Simulation summary

YSc8 (I4/mmm, No. 139)
functional: LDA
density of states within about 0.2 eV of the Fermi level: 1.988 states/eV per atom

Ag2ZnSi2 (C2/m)
functional: HSE12
volume: 18 Å³ per atom